{"compound": "Cl on O's site in amorphous In-Zn oxide (In:Zn = 1:5)", "system": "at an O site originally bonded to Zn at 1.98 Å, Zn at 2.01 Å, In at 2.16 Å, In at 2.23 Å, Fermi level at the conduction band minimum, against ½Cl2 and ½O2", "method": "DD-PBE0", "remark": "a learned potential made the glass; not checked against measurements; one site in one model", "formation energy (charge +1) [eV]": 1.58}
{"compound": "O(ads) on Mo(110) predosed with O to 6.2 atoms per nm²", "system": "simulation cell of 1.12 nm² in the surface plane", "method": "rev-vdW-DF2", "remark": "this method missed its lab check on clean surfaces", "formation energy (against H2O(g) and H2(g)) [eV]": -1.51, "change in adsorption energy from the clean surface (positive if weaker) [eV]": 0.31}
{"compound": "one added water molecule (whole or as two hydroxyls) in amorphous In-Ga oxide (In:Ga = 1:2)", "system": "at a site beside a void where it rests at charge 0 as two hydroxyls, with O bonded to Ga at 1.86 Å, Ga at 2.09 Å, and O bonded to Ga at 1.89 Å, Ga at 2.07 Å, Fermi level at the conduction band minimum, against water vapour", "method": "HISS", "remark": "a learned potential made the glass; not checked against measurements, and a related check on crystals missed; without dispersion; one site in one model", "formation energy (charge 0) [eV]": -0.98}
{"compound": "Rh(111) surface with adsorbed Rh(CH3NC(CH3)NCH2)", "method": "RPBE//rev-vdW-DF2", "remark": "the same calculation in rev-vdW-DF2 missed its lab check", "formation energy (against Rh(s), CH4(g), NH3(g) and H2(g)) [eV]": 6.97}
{"compound": "CH3N(CH2)CHC(CH2)O adsorbed on the Cu(111) surface", "method": "RPBE//rev-vdW-DF2", "remark": "the same calculation in rev-vdW-DF2 missed its lab check", "formation energy (against CH4(g), H2O(g), NH3(g) and H2(g)) [eV]": 8.79}
{"compound": "one extra H2O molecule (intact or dissociated into two OH groups) in amorphous In-Ga-Zn-O (In:Ga:Zn = 4:2:3)", "system": "at a site beside a void where it rests at charge 0 as two hydroxyls, with O bonded to In at 2.21 Å, In at 2.24 Å, Zn at 2.44 Å, and O bonded to In at 2.17 Å, In at 2.21 Å, Fermi level at the conduction band minimum, against water vapour", "method": "r²SCAN", "remark": "a learned potential made the glass; not checked against measurements, and a related check on crystals missed; without dispersion; one site in one model", "formation energy (charge 0) [eV]": -1.47}
{"compound": "CH3C(C)CH2 adsorbed on the Ru(0001) surface", "method": "r²SCAN+rVV10//rev-vdW-DF2", "remark": "the same calculation in rev-vdW-DF2 missed its lab check", "formation energy (against CH4(g) and H2(g)) [eV]": 2.75}
{"compound": "substitutional Cl on the O site in amorphous In-Ga-O (In:Ga = 1:5)", "system": "O site with bonds to Ga (1.87, 1.89 Å) and In (2.13 Å) before defect formation, εF at the CBM, μ = ½E(Cl2) and ½E(O2)", "method": "HISS", "remark": "a learned potential made the glass; not checked against measurements; one site in one model; includes a lasting rearrangement of the glass", "formation energy (charge +1) [eV]": 2.93, "formation energy (charge -1) [eV]": 2.94}
{"compound": "N_O in low-density a-InGaZnO4 (4.75 g/cm³)", "system": "O site, originally CN = 3 with r(O–In) = 2.11, 2.14, 2.26 Å, EC − EF = 0, w.r.t. ½N2 and ½O2", "method": "r²SCAN", "remark": "a learned potential made the glass; not checked against measurements, and a related check on crystals missed; one site in one model", "formation energy (charge +1) [eV]": 5.32, "formation energy (charge -1) [eV]": 3.99}
{"compound": "substitutional N on the O site in amorphous In-Zn-O (In:Zn = 1:1)", "system": "O site, originally CN = 3 with r(O–In) = 2.08, 2.12, 2.15 Å, EC − EF = 0, w.r.t. ½N2 and ½O2", "method": "HSE", "remark": "a learned potential made the glass; not checked against measurements, and a related check on crystals missed; one site in one model; may include the glass's own relaxation; includes a lasting rearrangement of the glass", "formation energy (charge +1) [eV]": 5.88}
{"compound": "interstitial oxygen in amorphous gallium zinc oxide (Ga:Zn = 1:5)", "system": "site that forms a peroxide in charge state 0, with O–Zn bond lengths of 2.03 and 2.04 Å for one O and 1.90 and 2.16 Å for the other, EF at the CBM, referenced to ½O2", "method": "DD-PBE0", "remark": "a learned potential made the glass; not checked against measurements, and a related check on crystals missed; one site in one model", "formation energy (charge 0) [eV]": 0.89, "formation energy (charge -2) [eV]": -2.76}
{"compound": "O vacancy near the amorphous Al2O3/amorphous InGa3Zn2O8 interface", "system": "distance to interface 2 = 5.0 Å, in a-InGa3Zn2O8, neighbors 2 × Ga, 2 × Zn, EF − E_VBM(a-InGa3Zn2O8) = 0, μ from the O2 molecule", "method": "HISS", "remark": "one site in one model; not converged with the cell's size; a lower structure may be missing; not checked against measurements", "formation energy (charge +2) [eV]": -3.00}